compound & space group & case & functional & remark & highest Γ-point phonon frequency [cm-1] \\
\hline
KF2 & R-3m & - & r²SCAN & without LO-TO splitting & 548 \\
Zn2Ge & No. 225 & in the Zn2Si lattice & HSE06 & without LO-TO splitting & 180 \\